Computed values

formula, space group, case, functional, remark, result
"SiMe3Cl adsorbed on bare TiN(111), ending in Ti", -, "not dissociated, surface concentration 1.08E14 cm-2", rev-vdW-DF2, "at best metastable, as a reacted form is lower in r2SCAN+rVV10", shortest Cl-Ti bond length between adsorbate and surface 2.52 Å
the gas-phase abstraction MoCl4 + CH3 → MoCl3 + CH3Cl, -, -, PW6B95-D3(BJ)//ωB97X-D3(BJ), the same calculation in ωB97M-V missed its lab check on transition metals' reaction enthalpies, enthalpy of reaction at 298 K -15.7 kJ/mol
one oxygen atom introduced into the amorphous Ru72B28 structure, -, "in one cell, at the most stable site, with nearby atoms B 1.44, Ru 2.04, Ru 2.10, Ru 2.16, Ru 2.44 Å away, without zero-point energy", PBEsol on rescaled r2SCAN geometries, not checked against measurements; a learned potential made the glass, ΔE_sol per atom from triplet O2(g) at the lowest-energy site -0.50 eV
"H adsorbed on clean Ni(110), coverage 8.8 nm⁻²", -, "removal of one surface atom as Ni(g), A = 0.68 nm² per surface cell", r2SCAN+rVV10, not checked against measurements; an upper bound; its electronic state is in doubt, "removal energy at the easiest site found, with any ligands taken from the surface 5.26 eV"
otherwise clean (110)-oriented GaAs surface, -, "reaction CH3* + H* → CH4(g) (recombinative desorption) at two bonded surface atoms (Ga-CH3 and As-H), lateral cell area of 1.35 nm²", RPBE//r2SCAN+rVV10, not checked against measurements, "reaction energy ΔE_r to the isolated products -0.69 eV; reaction energy to the adsorbed products, before desorption -0.55 eV; desorption energy of the gaseous product -0.14 eV"
the first intermediate in the aqueous cleavage of the Si-N bond of Si(NHSiH3)F2-NHSiH3 (a cluster model of silicon nitride) by F⁻, -, "3 further explicit waters, etchant at 1 mol/L, associative path; at this point: adduct", B3LYP-D4/C-PCM, -, distance between the central Si and the leaving N 1.761 Å; new Si–O bond length 1.699 Å; new bond–leaving group bond angle 118 °
"hydroxylated monoclinic HfO2(-111), with 2.3 terminal OH and 2.3 bridging OH per nm²", -, "Cl atom (bonded to Zr) of intact adsorbed ZrCl4, coverage 0.76 per nm²", HSE06 ΔSCF on r2SCAN+rVV10 geometries, "its lab check passed, but had no case like this; at best metastable, as a reacted form is lower; a bond of the surface opens", "E_B(Cl 2p3/2) (adsorbate-free surface E_vac = 0, calibrated to one experimental line) 203.37 eV"
4H-SiC, -, "Mo replacing Si, at the k site of Si, total magnetic moment 2 μ_B for q = 0 and 3 μ_B for q = -1", DFT (r2SCAN), the spin is unsure; one charge would lose its carrier to a band; this method missed its lab check, (-/0) charge transition level above the VBM 2.71 eV; (-/0) charge transition level below the CBM -0.10 eV
"SiCl4 on p(2×1)-O/W(110), 0.5 ML O in threefold hollows", -, "not dissociated, surface concentration 0.88E14 cm-2", r2SCAN+rVV10, "at best metastable, as a reacted form is lower in r2SCAN+rVV10", shortest nonbonded Cl···W distance between adsorbate Cl and surface W 3.61 Å; largest Δr(Si–Cl) upon adsorption 0.010 Å
Si–Ge bond cleavage in Si(GeH3)(OH)2-GeH3 (SiGe cluster model) by HF2⁻ and NH4⁺ in aqueous solution, -, "explicit solvation by 3 extra waters, 1 molar etchant in preassociated form, associative channel", PBE0-D3(BJ)/SMD//B3LYP-D4, this method missed its lab check; ωB97M-V's barriers for Ge and SiGe are far above those from measured etch rates, "Gibbs energy of activation at 25 °C taken as the largest increase from the reactants or any preceding minimum 45.5 kJ/mol; log10 k (Eyring, per bond, k in s⁻¹, 25 °C, 1 M preassociated etchant) 4.8"
"bare Si0.5Ge0.5(100), with buckled dimers (p(2×2))", -, "SiHCl3 adsorbed, 1.22 nm² cell", HSE06-D3(BJ)//r2SCAN+rVV10, not checked against measurements; one random arrangement of the alloy, molecular adsorption energy (negative if bound) -0.67 eV
γ-TiCu, P4/nmm, r2SCAN-relaxed structure, LAK, -, mean Fermi velocity v_F 4.36 ×10⁵ m/s
"Ru(0001), with a quarter layer of O in hcp hollows (2×2)", -, "O atom (bonded to C and Si, and to Ru of the surface; one of 2 alike) of intact adsorbed Si(OEt)4, coverage 0.99 per nm²", r2SCAN on r2SCAN+rVV10 geometries, -, ground-state partial charge on O from Bader analysis -1.36 e; Bader charge of O with the core hole (hole charge included) -0.81 e; adsorbate Bader electron gain in the core-hole state (overstates charge transfer) 0.33; spread of the O 1s initial-state shifts across like atoms (highest minus lowest) 0.27 eV
a-In2O3, -, "O atom (bonded to 4 In at 2.08 to 2.21 Å), no defects, quench #2", r2SCAN with semicore states, such values missed their lab check; a learned potential made the glass, ¹⁷O quadrupole coupling C_Q (eQV_zz/h) 2.93 MHz
gas-phase dissociative ionization e⁻ + GeCl2(NEtMe) → GeCl(NEtMe) + Cl⁺ + 2 e⁻, -, -, r2SCAN-D4//ωB97X-D3(BJ), not checked against measurements, thermodynamic threshold (T = 0 K) 15.24 eV
ScCuSi, Pnma, "DFT-r2SCAN optimised structure, b_0 < a_0 < c_0", r2SCAN + Boltzmann transport with a constant mean free path, "this method missed its lab check; the bands' parts of the mean Hall coefficient nearly cancel, so unequal scattering could change even its sign", "ordinary Hall coefficient R_0 at 295 K in a weak field parallel to a (negative for electron-like carriers) 4.70 ×10⁻¹⁰ m³/C; 295 K ordinary Hall coeff. (low field, B along b, − for electrons, + for holes) -1.95 ×10⁻¹⁰ m³/C; low-field ordinary Hall coefficient R_H at 295 K for B ∥ c 13.3 ×10⁻¹⁰ m³/C; directional mean of the ordinary Hall coefficient for ω_cτ ≪ 1 at 295 K (R_H < 0 for electrons) 5.34 ×10⁻¹⁰ m³/C"
RhAl, Pm-3m, "O interstitial migration, O2 atmosphere at 1 bar, treated as a dilute solid solution with no compound precipitation", RPBE + harmonic transition-state theory on rescaled r2SCAN geometries and vibrations, not checked against measurements, common logarithm of the permeability coefficient in atoms per metre per second at 100 °C 6.3; common logarithm of the permeability coefficient in atoms per metre per second at 400 °C 11.5; common logarithm of the permeability coefficient in atoms per metre per second at 800 °C 14.0
ligand-dissociation step Mo(N(CH3)2)* ⟶ Mo* + N(CH3)2* at the Mo(321) surface, -, -, RPBE//rev-vdW-DF2, -, forward activation barrier from the adsorbed reactant 0.43 eV
MeCHO adsorbed on β-Si3N4(0001) with 6.0 F and 6.0 NH per nm², -, "coverage 0.67 per nm², intact", r2SCAN+rVV10, -, smallest H-acceptor separation among surface-donated N-H···O hydrogen bonds 2.09 Å; largest change in C-C bond length on adsorption -0.009 Å; largest Δr(C–O) upon adsorption 0.008 Å; largest Δr(C–H) upon adsorption -0.004 Å
near-interface V_O at the 4H-SiC(11-20)/SiO2 interface, -, "d = 0.6 Å from interface 1 into a-SiO2, local coordination 2 × Si", hybrid DFT (HSE06), one site in one model; shallow levels aren't counted, stable charge state in the p-type limit (E_F at the top of the 4H-SiC valence band) 2 e; stable charge state at the CBM of 4H-SiC 0.00 e
Cl loss from SiBr2Cl2* to give SiBr2Cl* and Cl* on the Si-terminated (210) facet of TiSi (axis convention b < c < a), -, -, r2SCAN+rVV10//rev-vdW-DF2, not checked against measurements, reaction energy with each species adsorbed separately -1.73 eV
the gas-phase dissociative ionization e⁻ + HfCp2H2 → HfCpH2 + Cp⁺ + 2 e⁻, -, -, ωB97M-V//ωB97X-D3(BJ), not checked against measurements, thermodynamic threshold (T = 0 K) 13.23 eV
amorphous SiO2 surface at a coverage of 4.1 Si-CH3 groups per nm², -, "O atom (in C7H6O; bonded to C, and to Si of the surface) of reacted benzaldehyde (turned into C8H9O (with CH3 from the slab, on Si)), 0.69 nm⁻² coverage", r2SCAN ΔSCF on r2SCAN+rVV10 geometries, "not checked against measurements; one small patch, and a learned potential made the glass; other products may be lower", core-level O 1s binding-energy shift (relative to O bonded to C in gaseous benzaldehyde) -0.58 eV; initial-state part of the O 1s shift (relative to O bonded to C in gaseous benzaldehyde) -0.08 eV; final-state (screening) part of the O 1s shift (relative to O bonded to C in gaseous benzaldehyde) -0.50 eV
pristine monoclinic ZrO2(-111), -, "ligand transfer O* + Hacnac → O-H* + acnac* (acnac = 4-iminopent-2-en-2-olate), which hands acnac to a top Zr atom (originally bonded to 6 O), A = 1.33 nm² per surface cell", r2SCAN+rVV10, -, O-Zr distance of the newly formed bond in the product 2.23 Å; H-O distance of the newly formed bond in the product 0.96 Å